Computed values

With r2SCAN, we obtain for HfSi3C4 (space group P-4m2) a conduction-band effective mass of 0.37 mₑ. With LDA, we obtain for cubic LiNbF6 (space group Fm-3m) a bulk elastic modulus of 47 GPa. Calculations on delafossite CuAlO2 (space group R-3m) (+3% (10-10) biaxial strain) with HSE06 yield a computed VBM–CBM gap of 3.09 eV. With LDA, we obtain for trigonal Ta2WSnS8 (space group P3m1) (in the Ta2WSnSe8 lattice) a density of states within about 0.4 eV of the Fermi energy of 0.399 states/eV per atom.